rev-vdW-DF2 predicts that the band of the bend of OH bonded to Si (the lower in wavenumber of 2 such; 2 modes per cell) at the reacting site after the step O-H* + SiMe3(OEt) → O-SiMe2(OEt)* + CH4 on a-SiO$_{2}$ with 4.1 surface OH sites per nm² (1.5 nm² surface cell) (remark: not checked against measurements; one small patch, and a learned potential made the glass; the product may have lower forms) has an IR intensity per cell with the field normal to the surface of 130 km/mol. r2SCAN+rVV10 gives the band of the O-H stretch of OH bonded to Ga (the higher in wavenumber of 2 such; one mode per cell) at the reacting site after the step O-GaMe2* + H2O → O-GaMe(OH)* + CH4 (earlier: GaMe3 binds at O-H and loses Me as CH4) on a-InGaZnO$_{4}$ with 6.9 surface OH sites per nm² (1.2 nm² surface cell) (remark: not checked against measurements; one small patch, and a learned potential made the glass; the product may have lower forms) an IR intensity per cell with the field normal to the surface of 1.5 km/mol.